Simulation summary

We ran DFT (r2SCAN) on an O atom (bonded to 1 In, 1 Ga and 1 Zn; to 2 In, 1 Ga and 1 Zn without the defect; 3.29 Å from the defect) at an O vacancy (charge +2; the missing O was bonded to 2 In and 2 Zn; nearest metals Zn at 1.9 Å, Zn at 2.3 Å, In at 2.3 Å, In at 3.0 Å and Zn at 3.3 Å) in amorphous InGaZnO4 of low density (4.75 g/cm³) (remark: not checked against measurements; a learned potential made the glass; the structure isn't a minimum in HSE06; includes a lasting rearrangement of the glass; without the cell's charged background, about 0.2 eV higher per unit of positive charge; with the core hole its sign may differ) and found that its initial-state ΔBE(O 1s) vs. the O mean in the defect-free film is -0.51 eV and its initial-state contribution to the O 1s binding energy shift, referenced to the same atom with no defect present is -0.74 eV.
When an O atom (bonded to 2 In, 1 Ga and 1 Zn; 2.76 Å from the defect) at an O vacancy holding one H (charge -1; as H on metal; the missing O was bonded to 2 In and 1 Zn; nearest metals In at 2.0 Å, Zn at 2.3 Å, In at 2.5 Å, Ga at 2.8 Å and Ga at 3.4 Å) in a-InGaZnO (In:Ga:Zn = 3:2:1) is calculated with DFT (r2SCAN) (remark: not checked against measurements; a learned potential made the glass; it may ionize in a larger cell; metals trap two of the electrons, and in HSE06 such forms are almost never as stable as charge +1; without the cell's charged background, about 0.2 eV higher per unit of positive charge; with the core hole its sign may differ), the initial-state ΔBE(O 1s) vs. the O mean in the defect-free film is 0.90 eV and the initial-state contribution to the O 1s binding energy shift, referenced to the same atom with no defect present is -0.07 eV.
When an O atom (bonded to 2 Ga and 1 Zn; 2.99 Å from the defect) at an O vacancy holding one H (charge +1; as H on metal; the missing O was bonded to 2 In and 2 Zn; nearest metals Zn at 1.8 Å, In at 2.1 Å, In at 2.5 Å, Zn at 2.6 Å and In at 3.1 Å) in a-InGaZnO (In:Ga:Zn = 3:1:2) is calculated with DFT (r2SCAN) (remark: not checked against measurements; a learned potential made the glass; without the cell's charged background, about 0.2 eV higher per unit of positive charge; with the core hole its sign may differ), the initial-state ΔBE(O 1s) vs. the O mean in the defect-free film is 0.00 eV and the initial-state contribution to the O 1s binding energy shift, referenced to the same atom with no defect present is -0.12 eV.